Simulation summary

1. WC-type niobium mononitride, (11$\bar{2}$0) surface plane, 8.9 Å thick: LDA N(E) within ~0.2 eV of E$_{F}$ 0.576 states/eV per atom
2. Ti (Fm-3m), (110) surface, 10.0 Å film: SCAN N(E) within ~0.2 eV of E$_{F}$ 1.372 states/eV per atom
3. LiAg2Ga (Fm-3m), (110) surface, 6.8 Å film: PBE (remark: doubtful) N(E) within ~0.2 eV of E$_{F}$ 0.386 states/eV per atom
4. PdNiSi2 (P21/m), (010) surface, 10.1 Å film: LDA N(E) within ~0.2 eV of E$_{F}$ 0.362 states/eV per atom
5. rhombohedral titanium chromium carbide TiCrC$_{2}$ (No. 166), (11$\bar{2}$0) surface plane, 5.9 Å thick: optB86b-vdW (remark: doubtful) N(E) within ~0.2 eV of E$_{F}$ 0.586 states/eV per atom
6. β-elemental tin: PBEsol N(E) within ~0.2 eV of E$_{F}$ 0.458 states/eV per atom, mean magnitude of the group velocity on the Fermi surface 12.91 10⁵ m/s
7. tetragonal Ti-Mo-Co-Au compound TiMoCoAu (No. 99), (110) surface plane, 9.0 Å thick: PBEsol N(E) within ~0.2 eV of E$_{F}$ 1.204 states/eV per atom
8. rhombohedral Au-Ag-Al compound AuAgAl (No. 160), (11$\bar{2}$0) surface plane, 5.9 Å thick: LDA N(E) within ~0.2 eV of E$_{F}$ 0.302 states/eV per atom
9. Cu, (111) film, about 8 Å thick, with Pd for the outermost Cu: LDA (VWN) N(E) within ~0.2 eV of E$_{F}$ 0.435 states/eV per atom
10. FeB-type lanthanum monosilicide: PBE N(E) within ~0.2 eV of E$_{F}$ 0.810 states/eV per atom
11. L10 AgAu (No. 123), (110) surface plane, 10.3 Å thick: RPBE N(E) within ~0.2 eV of E$_{F}$ 0.241 states/eV per atom
12. orthorhombic platinum palladium silicide PtPdSi$_{2}$ (No. 26), (010) surface plane, 18.3 Å thick: vdW-DF N(E) within ~0.2 eV of E$_{F}$ 0.414 states/eV per atom
13. CrB-type CaSi (Cmcm), (001) surface, 3.9 Å film: RPBE N(E) within ~0.2 eV of E$_{F}$ 1.212 states/eV per atom
14. monoclinic osmium cadmium silicide Os$_{4}$Cd$_{3}$Si$_{3}$ (No. 12), (100) surface plane, 21.0 Å thick: r2SCAN N(E) within ~0.2 eV of E$_{F}$ 0.682 states/eV per atom
15. hexagonal close-packed metallic lead: PBE N(E) within ~0.2 eV of E$_{F}$ 0.579 states/eV per atom
16. orthorhombic Mg-Pb compound MgPb (No. 51), (100) surface plane, 8.0 Å thick: PBEsol (remark: doubtful) N(E) within ~0.2 eV of E$_{F}$ 0.641 states/eV per atom
17. orthorhombic Fe-Co-Ni compound Fe$_{3}$Co$_{2}$Ni (No. 65), (100) surface plane, 5.8 Å thick: PBE N(E) within ~0.2 eV of E$_{F}$ 0.954 states/eV per atom, spin polarization P close to the Fermi level -65.04 %, maximum site-projected spin moment 2.942 μ_B
18. rhombohedral calcium phosphide Ca$_{2}$P (No. 166), (11$\bar{2}$0) surface plane, 14.6 Å thick: PBEsol N(E) within ~0.2 eV of E$_{F}$ 0.508 states/eV per atom
19. TiNbRu2 (Fm-3m), (110) surface, 8.7 Å film: PBEsol (remark: doubtful) N(E) within ~0.2 eV of E$_{F}$ 0.669 states/eV per atom
20. tetragonal indium monobismuthide (No. 129): PBE (remark: doubtful) N(E) within ~0.2 eV of E$_{F}$ 0.277 states/eV per atom
21. Cd, (001) film, about 11 Å thick, with Ag for the outermost Cd: PBE N(E) within ~0.2 eV of E$_{F}$ 0.288 states/eV per atom
22. orthorhombic Ca-Pt-Zn compound Ca$_{2}$PtZn (No. 38), (010) surface plane, 8.4 Å thick: PBEsol N(E) within ~0.2 eV of E$_{F}$ 0.522 states/eV per atom
23. Ni-In compound Ni$_{2}$In$_{3}$, (0001) slab, with a thickness of about 10 Å: LDA N(E) within ~0.2 eV of E$_{F}$ 0.454 states/eV per atom
24. trigonal sodium titanium tungsten oxide NaTiWO$_{4}$ (No. 156): r2SCAN+D3(BJ) N(E) within ~0.2 eV of E$_{F}$ 0.328 states/eV per atom, spin polarization P close to the Fermi level 44.13 %, maximum site-projected spin moment 0.410 μ_B